Compound; Space group; System; Method; Density of states within about 0.4 eV of the Fermi level [states/eV per atom]
tetragonal YLa₂MgO; P4/mmm; neutral vacancy on the Mg sublattice, simulation box of 40 atoms; HSE06 hybrid DFT; 0.714